{"formula": "amorphous Si3N4 film surface with NH2 and NH site densities of 4.3 and 4.3 nm⁻², respectively", "case": "reaction [C2H3O2]* + MoF6 → F* + [C2H3O2]MoF5 at a full inhibitor layer of acetic acid (bound by AcOH + NH2* → C2H3O2* + NH3; 4.3 per nm²), 1.16 nm² of surface per supercell", "xc": "rev-vdW-DF2//r²SCAN+rVV10", "remark": "not checked against measurements; its edge-sharing tetrahedra may be unusually reactive; one patch of a glass that a learned potential made; the slab has a lower form", "adsorbed-product state energy with respect to the isolated reactants [eV]": -0.65, "reaction energy to the fully separated products, referenced to the separated reactants [eV]": -0.12}
{"formula": "splitting of BH2OC(CH3)(CHC(CH3)(O))* on Ni(111) into co-product adsorbates acetylacetonate (acac*) and BH2*", "case": "acac: acetylacetonate", "xc": "RPBE//rev-vdW-DF2", "remark": "the reactant is unbound in this method, so this means little", "transition-state energy relative to the adsorbed reactant [eV]": 0.77}
{"formula": "gas-phase reaction BH2(iBu) → BH3 + Me2C=CH2", "xc": "transition-state theory on CCSD(T)//ωB97M-V", "remark": "not checked against measurements; the saddle lies below the separated products", "common logarithm of the unimolecular rate coefficient in the high-pressure limit (s⁻¹), 200 °C": 4.3, "common logarithm of the unimolecular rate coefficient in the high-pressure limit (s⁻¹), 300 °C": 5.9, "common logarithm of the unimolecular rate coefficient in the high-pressure limit (s⁻¹), 400 °C": 6.9}
{"formula": "bare Cu(111)", "case": "reaction [C4H9O3P]H* + HfCp(NMe2)3 → [C4H9O3P]Hf(C5H5)(NMe2)2* + HNMe2 (HfCp(NMe2)3 = (cyclopentadienyl)tris(dimethylamido)hafnium) at a full inhibitor layer of butylphosphonic acid (bound by BuPO3H2 → PC4H10O3* + ½ H2; 5.4 per nm²), less one molecule per cell,, 1.48 nm² cell", "xc": "optB88-vdW//r²SCAN+rVV10", "remark": "not checked against measurements; the reference layer relaxed to a lower form; the separated products may be too high", "reaction energy to the fully separated products, referenced to the separated reactants [eV]": 0.88}
{"formula": "the reaction MoCl5(g) + 5/2 Al(CH3)3(g) → Mo(s) + 5/2 Al(CH3)2Cl(g) + 5/2 CH3Cl(g)", "xc": "rev-vdW-DF2", "remark": "this method missed its lab check, putting depositions too far uphill", "E_elec(products) − E_elec(reactants) [eV]": -1.88, "ΔG_rxn (200 °C, each gas at 1 bar) [eV]": -2.63, "ΔG_rxn (300 °C, each gas at 1 bar) [eV]": -2.80, "ΔG_rxn (400 °C, each gas at 1 bar) [eV]": -2.96}
{"formula": "SiCl4 adsorbed on W(110)", "xc": "optB88-vdW//rev-vdW-DF2", "remark": "the same calculation in rev-vdW-DF2 missed its lab check", "binding energy to the surface (negative if bound) [eV]": -0.61, "formation energy E_f with respect to gaseous HCl, SiH4 and H2 [eV]": -3.87}
{"formula": "gas-phase reaction SiMe3(OEt) + NH3 → SiMe2(NH2)(OEt) + CH4", "xc": "transition-state theory on CCSD(T)//PBE0-D3(BJ)", "remark": "not checked against measurements; the barrier from the reactants' complex may be much higher", "log10 of the pseudo-first-order rate coefficient (s⁻¹) at 200 °C under 100 Pa of the co-reactant": -20.3, "log10 of the pseudo-first-order rate coefficient (s⁻¹) at 300 °C under 100 Pa of the co-reactant": -16.3, "log10 of the pseudo-first-order rate coefficient (s⁻¹) at 400 °C under 100 Pa of the co-reactant": -13.5}
{"formula": "PdLaSb2", "sg": "P4/nmm", "case": "relaxed using the r2SCAN functional", "xc": "PBEsol + Boltzmann transport with a constant mean free path", "remark": "the same calculation in r2SCAN missed its lab check; without dispersion, so weakly bound layers or chains may lie too far apart; the mean Hall coefficient's sign depends on the scattering that is assumed; so anisotropic that a polycrystal's value can lie far from the mean", "ordinary Hall coefficient R0 at 295 K in a weak field parallel to a (negative for electron-like carriers) [×10⁻¹⁰ m³/C]": 4.57, "weak-field ordinary Hall constant at 295 K for a c-axis field (positive if hole-like) [×10⁻¹⁰ m³/C]": 0.806, "low-field ordinary Hall constant at 295 K, averaged over field directions (positive if hole-like) [×10⁻¹⁰ m³/C]": 3.31}
{"formula": "amorphous HfO2 with 6.7 OH per 100 Å² of surface", "case": "reaction [CH3O3S]* + HfCl4 → Cl* + [CH3O3S]HfCl3* at a full inhibitor layer of methanesulfonic acid (bound by MeSO3H + OH* → CH3SO3* + H2O; 4.2 per nm²), less one molecule per cell,, 1.19 nm² of surface per supercell", "xc": "r²SCAN+rVV10", "remark": "one patch of a glass that a learned potential made; other bonds change too; the reference layer relaxed to a lower form", "QTAIM charge of the reacting O atom at the transition state [e]": -1.42, "QTAIM charge of the reacting Cl atom at the transition state [e]": -0.66}
{"formula": "SiGe etching by aqueous OH⁻ plus N(CH3)4⁺ (cluster Ge(SiH3)(OH)2-SiH3, Ge-Si bond broken)", "case": "3 extra explicit H2O, [preassociated etchant] = 1 M, associative mechanism", "xc": "PBE0-D3(BJ)/SMD//B3LYP-D4", "remark": "this method missed its lab check; ωB97M-V's barriers for Ge and SiGe are far above those from measured etch rates", "effective activation Gibbs energy at 25 °C (maximum rise above the lowest preceding minimum, reactants included) [kJ mol⁻¹]": 67.3, "log₁₀(k_TST/s⁻¹) per bond (25 °C, [preassociated etchant] = 1 M)": 1.0}
{"formula": "W2N", "sg": "I41/amd", "xc": "r2SCAN", "remark": "the lattice has imaginary phonons at 295 K in one or more functionals", "lattice constant a [Å]": 4.2883, "c [Å]": 7.8582}
{"formula": "addition reaction MoO2Br2 + Si2H6 → MoO(SiH3O)(SiH3)Br2 in the gas phase", "xc": "CCSD(T)//ωB97X-D3(BJ)", "remark": "not checked against measurements; its basis overbinds saddles with such heavy atoms, so the barrier is probably too low", "ΔH‡ (298 K, singlet path, vs. separated reactants) [kJ mol⁻¹]": 138.4}
{"formula": "the gas-phase dissociative ionization e⁻ + RuFCl2 → RuFCl + Cl⁺ + 2 e⁻", "xc": "CCSD(T)//ωB97X-D3(BJ)", "remark": "not checked against measurements", "thermodynamic threshold energy at 0 K [eV]": 15.22}
{"formula": "Al(C2H5)3(ads) on Al3Sc(111) with Al/Sc termination", "xc": "detailed balance with unit sticking on rev-vdW-DF2", "remark": "this method missed its lab check on binding energies", "log10 k_des(200 °C) in s⁻¹": 3.5, "log10 k_des(300 °C) in s⁻¹": 6.0, "log10 k_des(400 °C) in s⁻¹": 7.8}
{"formula": "free-standing (10-11) film of 4 cation layers cut from hexagonal (P-3m1) La2O3", "case": "pristine surface, indexed using lattice parameters 3.9, 3.9 and 6.1 Å", "xc": "r²SCAN on r²SCAN+rVV10 geometries", "remark": "not checked against measurements", "surface energy σ (mean of both faces) [J/m^2]": 1.3, "energy relative to the bulk hexagonal (P-3m1) phase [meV per cation]": 558.4, "abs(E_vac(top face) − E_vac(bottom face)) [eV]": 0.01}
{"formula": "Ni(CO)(PF3) → Ni(PF3) + CO (gas phase)", "xc": "r²SCAN-D4//ωB97X-D3(BJ)", "remark": "not checked against measurements", "0 K bond dissociation energy [eV]": 2.30}
{"formula": "gas-phase dissociation AlMe2(OPh)⁺ → AlMe(OPh) + CH3⁺", "xc": "ωB97M-V//ωB97X-D3(BJ)", "remark": "not checked against measurements", "energy change on dissociation at 0 K [eV]": 5.62}
{"formula": "AlCl3/H/Si0.5Ge0.5(100)-(2×1) with 1 ML H, i.e. one H per surface dimer atom", "case": "associative (non-dissociative) adsorption at 0.82 nm⁻²", "xc": "r²SCAN+rVV10", "remark": "one random arrangement of the alloy", "length of the shortest adsorbate-to-surface Al-H bond [Å]": 1.80, "largest Al-Cl bond length change upon adsorption [Å]": 0.045}
{"formula": "TiSi2(131) surface step SiF3I(ad) → SiF2I(ad) + F(ad) (Strukturbericht C54, Si/Ti-terminated, cell edges a < b < c)", "xc": "r²SCAN+rVV10//rev-vdW-DF2", "remark": "not checked against measurements", "reaction energy with each species adsorbed separately [eV]": -1.78}
{"formula": "Ru12Sc2P7", "sg": "P-6", "case": "relaxed using the r2SCAN functional", "xc": "PBEsol + Boltzmann transport with a constant mean free path", "remark": "not checked against measurements", "transverse orbital magnetoresistance Δρ/ρ at Bλ = 100 T nm (averaged over three axes) [%]": 2.3, "transverse orbital magnetoresistance Δρ/ρ at Bλ = 1000 T nm (averaged over three axes) [%]": 70, "orbital Δρ∥/ρ0 averaged over three axes at Bℓ = 100 T·nm [%]": 1.3, "orbital Δρ∥/ρ0 averaged over three axes at Bℓ = 1000 T·nm [%]": 29}
{"formula": "Si substituting for Ni at the coincidence interface of Si-terminated NiSi2(111) with Si-terminated 3C-SiC(111)", "case": "one antisite atom per 1.13 nm², matched at 9:13 surface cells, rotated by 13.9°, SiC strained by 2.9% and 2.9%", "xc": "PBEsol", "remark": "not checked against measurements; an idealized interface, with no sites tried inside the SiC", "solute segregation energy to the energetically preferred site from a substitutional site in bulk NiSi2 (negative if bound) [eV]": -0.26}
{"formula": "Si(OEt)4 adsorbed on bare RuAl(110)", "case": "coverage 1.00 per nm², reacted: split into SiC6H15O3 (on Al and Ru) and C2H5O (on Al and Ru), 1 Si-O bond opened", "xc": "r²SCAN+rVV10", "remark": "this method missed its lab check; other products may be lower", "E_ads for reactive adsorption from the gas phase (negative if exothermic) [eV]": -2.13}
{"formula": "reaction 3 Ir(CH2CHCH2)3(g) + 10 SiH2I2(g) → Ir3Si5(s) + 5 SiI4(g) + 9 CH3CHCH2(g) + 11/2 H2(g)", "xc": "optB88-vdW//rev-vdW-DF2", "remark": "this method missed its lab check, putting depositions too far uphill", "E_elec(products) − E_elec(reactants) [eV]": -12.06, "ΔG_rxn (200 °C, each gas at 1 bar) [eV]": -15.79, "ΔG_rxn (300 °C, each gas at 1 bar) [eV]": -16.64, "ΔG_rxn (400 °C, each gas at 1 bar) [eV]": -17.48}
{"formula": "gas-phase ion-pair formation e⁻ + GeMeCl3 → GeMeCl2⁺ + Cl⁻ + e⁻", "xc": "B2GP-PLYP-D3(BJ)//ωB97X-D3(BJ)", "remark": "not checked against measurements", "thermodynamic threshold energy at 0 K [eV]": 8.13}